the gas-phase reaction GaCl3(SMe2) → GaCl3 + Me2S was studied in a collision-limit estimate on r²SCAN-D4//PBE0-D3(BJ) (remark: not checked against measurements), where its log10(k∞,max/s⁻¹) at 200 °C equals 5.2, its log10(k∞,max/s⁻¹) at 300 °C equals 7.5 and its log10(k∞,max/s⁻¹) at 400 °C equals 9.0.
As on O's site in MgO (space group Fm-3m) (charge -1, no free-carrier scattering, 1e20 defects/cm³) was studied in HSE06 (partly with r²SCAN force constants) + T-matrix and Boltzmann transport (remark: the same calculation in r2SCAN missed its lab check on dopants that give free carriers; the defect's scattering is probably a little low), where its LTC at room temperature with the defect modelled solely by changes in interatomic force constants equals 37.1 W/m·K.
Within r²SCAN+rVV10, a Pca2_1 HfO<sub>2</sub> (010) slab in vacuum (6 cation layers) (polar axis c, with 1 HF taken up on each face per 26 Å² cell) (remark: not checked against measurements) is found to have an avg. bond length of surface F (bound to 1 cation) of 1.95 Å, an average Bader charge of surface F bonded to 1 cation of -0.73 e, a mean bond distance from surface O to its 2 nearest-neighbor cations of 1.96 Å, a mean Bader charge of 2-coordinate oxygen at the surface of -1.21 e, a mean bond distance from surface O to its 4 nearest-neighbor cations of 2.19 Å and a mean Bader charge of 4-coordinate oxygen at the surface of -1.35 e.
Within B2GP-PLYP-D3(BJ)//ωB97X-D3(BJ), gaseous Ru(NMe2)⁻ (triplet, anion of: (dimethylamido)ruthenium) (remark: the singlet is spin-contaminated, so the true gap is probably about twice this) is found to have a relative electronic energy of the singlet (triplet = 0) of 0.45 eV.
Within B2GP-PLYP-D3(BJ)//ωB97X-D3(BJ), the gas-phase dissociative ionization e⁻ + SiH(NMe2) → SiH + NMe2⁺ + 2 e⁻ (remark: not checked against measurements; a ground state's spin is unsure; the ion is taken intact, though it has a lower isomer) is found to have a 0 K thermochemical threshold energy of 12.88 eV.
Within harmonic transition-state theory on RPBE//rev-vdW-DF2, the reaction Pt(CH3)* → Pt* + CH3* on Si-terminated PtSi(011) (axes b < a < c) (remark: the barrier may be too low, as DFT didn't follow the whole path; an earlier saddle may be higher) is found to have a lg(k<sub>fwd</sub>/s⁻¹) at 200 °C of 7.0, a lg(k<sub>fwd</sub>/s⁻¹) at 300 °C of 7.8, a lg(k<sub>fwd</sub>/s⁻¹) at 400 °C of 8.4 and a log10 of the backward rate constant in site⁻¹ s⁻¹ at 300 °C and unit coverages of 6.7.
The reaction O-H* + HfCl4 → O-HfCl3* + HCl at a full inhibitor layer of (dimethylamino)trimethylsilane (bound by SiMe3(NMe2) + H* → SiC3H9* + C2H7N; 2.7 per nm²), less one molecule per cell, on Mo native oxide, modeled as a-MoO<sub>3</sub> with 4.1 OH/nm² (1.46 nm² cell, gas at 10 Pa) was studied in transition-state theory on ωB97M-V//r²SCAN+rVV10 (remark: not checked against measurements; a surface atom is drawn up, over an unknown barrier; an unconfirmed saddle; one patch of a glass that a learned potential made; with estimated vibrations), where its activation energy of the reaction from the adsorbed state, from the local Arrhenius slope at 250 °C equals 0.75 eV, its log10 of the forward rate constant from the adsorbed state (s⁻¹) at 250 °C equals 5.9 and its base-10 logarithm of the reactive sticking coefficient, 250 °C equals -0.3.
Within r²SCAN, an O atom (bonded to 1 In, 1 Ga and 1 Zn at 1.83 to 2.10 Å) (the higher in coupling of 2 such) in amorphous phase of In-Ga-Zn-O with 4:2:3 cation stoichiometry (defect-free, quenched sample 6) (remark: such values missed their lab check; a learned potential made the glass) is found to have a ¹⁷O QCC (C_Q) of 5.25 MHz and an asymmetry parameter of the nuclear quadrupole interaction of 0.73.
Al-doped rutile TiO<sub>2</sub> with 2 Al replacing Ti and 1 O vacancy per 8 formula units (lowest arrangement found, (110) film clamped to the lattice of RuO2, space group Cm, the ideal rutile cell's axes a ≤ b) was studied in LDA (remark: not checked against measurements; the cell is polar, so this may be a frozen ferroelectric's response; undoped rutile TiO2 comes out much too soft; includes local shifts around the defects), where its ionic polarization P<sub>ion</sub> (nominal charges) equals 17.0 μC/cm².
the gas-phase dissociation HfCl3(NEt2)⁻ → HfCl3 + NEt2⁻ was studied in ωB97M-V//ωB97X-D3(BJ) (remark: not checked against measurements), where its dissociation energy (T = 0 K) equals 4.20 eV.
Within ωB97M-V//r²SCAN+rVV10, NF<sub>3</sub> on the (0001) face of hydroxylated hexagonal La<sub>2</sub>O<sub>3</sub> with 10.0 OH/nm² (coverage 0.83 per nm², intact) (remark: not checked against measurements; one of several forms of this termination; the surface is metastable, as it has a lower form; at best metastable, as a reacted form is lower in r2SCAN+rVV10) is found to have a binding energy to the surface (negative if bound) of -0.29 eV.
gaseous BO (name: boron monoxide) was studied in ωB97M-V//ωB97X-D3(BJ), where its change in cation energy upon geometry optimization from the neutral structure equals -0.01 eV and its change in anion energy upon geometry optimization from the neutral structure equals -0.04 eV.
a superlattice of alternating (110) layers of perovskite SrTiO<sub>3</sub> and CaTiO<sub>3</sub> (1 and 1 cation planes in turn, stress-free, space group P42mc, pseudocubic axes a ≤ b) was studied in PBEsol (remark: not checked against measurements), where its lattice parameter a equals 3.836 Å, its b lattice parameter equals 3.836 Å, its c equals 3.906 Å, its V per formula unit equals 57.47 Å^3 and its average inter-octahedral bond angle at the shared anions equals 158.7 °.
the fragmentation of adsorbed SiBr<sub>3</sub>CH<sub>3</sub> into SiBr<sub>3</sub> and CH<sub>3</sub> adspecies on Si-terminated TiSi<sub>2</sub>(111), Strukturbericht C54 was studied in harmonic transition-state theory on optB88-vdW//rev-vdW-DF2 (remark: the same calculation in rev-vdW-DF2 missed its lab check on barriers), where its lg(k<sub>fwd</sub>/s⁻¹) at 200 °C equals -6.9, its lg(k<sub>fwd</sub>/s⁻¹) at 300 °C equals -3.4, its lg(k<sub>fwd</sub>/s⁻¹) at 400 °C equals -0.9, its log10 of the backward rate constant in site⁻¹ s⁻¹ at 300 °C and unit coverages equals -5.7 and its log10 of the fraction of gas-phase collisions with the surface that lead to reaction at 300 °C equals -15.5.
Within LAK on r²SCAN geometries, an O atom (bonded to 1 Ga and 3 Zn; 3.46 Å from the defect) at an O vacancy holding two H (charge +2; as one H on metal and a hydroxyl; the missing O was bonded to 2 In and 1 Zn; nearest metals In at 2.1 Å, Zn at 2.1 Å, In at 2.2 Å, Ga at 2.9 Å and Zn at 3.4 Å) in amorphous InGaZnO4 (cooled at 3 K/ps) (remark: such values missed their lab check; a learned potential made the glass; the sign means little, as η is near 1) is found to have a ¹⁷O QCC (C_Q) of 3.53 MHz.
Within r²SCAN, polar o-phase ZrO<sub>2</sub> (Pca2_1) doped with Al on 6.25% of cation sites, with 1.56% of the O sites vacant for charge compensation and a further 3.12% vacant uncompensated (stress-free, one quasi-random Zr30Al2O61 cell, single domain, axis 1 the long one and 3 along the polarization as counted from fluorite) (remark: not checked against measurements) is found to have a stiffness tensor element c<sub>11</sub> of 327 GPa, a stiffness tensor element c<sub>22</sub> of 368 GPa, a stiffness tensor element c<sub>33</sub> of 366 GPa, a stiffness tensor element c<sub>23</sub> of 128 GPa, a stiffness tensor element c<sub>13</sub> of 105 GPa and a stiffness tensor element c<sub>12</sub> of 132 GPa.
Interstitial K in α-gallium(III) oxide (with the pure elements as reservoirs) was studied in r²SCAN with HSE06 band edges (remark: a lower state may be missing; not checked against measurements), where its defect formation energy E^f for a mid-gap Fermi level equals 5.01 eV and its defect charge state q (E<sub>F</sub> at midgap) equals 1 e.
One impact of a neutral 25 eV Ar atom on p(2×2)-reconstructed clean Ge(100) with buckled dimers (incident along the normal, on a line that passes 0.78 Å from Ge 3.0 Å below the top and 1.28 Å from Ge 4.4 Å below the top, slab at 0 K) was studied in r²SCAN molecular dynamics (remark: not checked against measurements; a longer run might end differently; one trajectory, not a mean), where its number of ruptured substrate bonds in the final configuration equals 0.00.
Ni3Sn (space group Pmmn) (with the a axis shorter than b) was studied in r²SCAN + spin-orbit coupling (remark: not checked against measurements), where its ballistic-limit conductance per cross-sectional area, current crossing the (001) plane equals 0.749 ×10¹⁵ S/m², its ballistic-limit conductance per cross-sectional area, current crossing the (100) plane equals 0.756 ×10¹⁵ S/m², its ballistic-limit conductance per cross-sectional area, current crossing the (010) plane equals 0.658 ×10¹⁵ S/m², its ballistic-limit conductance per cross-sectional area, current crossing the (110) plane equals 0.750 ×10¹⁵ S/m², its ballistic-limit conductance per cross-sectional area, current crossing the (101) plane equals 0.805 ×10¹⁵ S/m² and its ballistic-limit conductance per cross-sectional area, current crossing the (011) plane equals 0.693 ×10¹⁵ S/m².
The reaction P-O + H2 → P-H + H-O of one molecule with one P-O bond in BPSG with an atomic ratio B:P:Si = 3:2:14 (modeled as Si<sub>28</sub>B<sub>6</sub>P<sub>4</sub>O<sub>75</sub>) (at one 1.57 Å bond picked as typical, with the attacked P bonded to 4 O, and the leaving O to 1 P and 1 Si at an angle of 128° to the bond) was studied in rev-vdW-DF2 on r²SCAN+rVV10 geometries (remark: the same calculation in r2SCAN+rVV10 missed its lab check on reaction energies; the glass is a bond-switching model), where its ΔE<sub>rxn</sub> (vs. free molecule + empty glass, negative = favourable) equals 0.43 eV.
[Ce(H<sub>2</sub>O)<sub>8</sub>]3+ in water (square antiprismatic, doublet) was studied in B3LYP-D4/C-PCM with 12 explicit outer waters, where its mean Ce–O(H2O) bond length equals 2.579 Å, its average number of hydrogen bonds donated to outer-sphere water molecules equals 15 and its ⟨n<sub>HB</sub>⟩ accepted from outer-shell waters equals 4.
the aqueous-phase attack of the H<sub>2</sub>PO<sub>4</sub>⁻ ion that cleaves the Si–N bond of Si(NH<sub>2</sub>)<sub>3</sub>-N(SiH<sub>3</sub>)<sub>2</sub> (a cluster representing silicon nitride) (3 further explicit waters, etchant at 1 mol/L, associative path) was studied in ωB97M-V/SMD//B3LYP-D4 (remark: this method missed its lab check), where its Gibbs free energy of the product complex relative to the separated reactants at 25 °C equals -66.5 kJ/mol.
Within r²SCAN-D4/SMD//B3LYP-D4, the aqueous cleavage of the Si-Ge bond of Si(GeH3)F2-GeH3 (a cluster model of SiGe) by HF (3 further explicit waters, etchant at 1 mol/L, associative path) (remark: this method missed its lab check; the change with temperature is unreliable; ωB97M-V's barriers for Ge and SiGe are far above those from measured etch rates) is found to have a base-10 logarithm of the per-bond Eyring rate in s⁻¹ at 80 °C and an etchant concentration of 1 mol L⁻¹ of 3.1.
Si on the W site in tetragonal pentatungsten trisilicide (space group I4/mcm, no. 140) (the 16k W site) was studied in r²SCAN + dilute-defect thermodynamics (remark: not checked against measurements), where its E<sub>f</sub>,eff (low T, stoichiometric composition) equals 2.37 eV.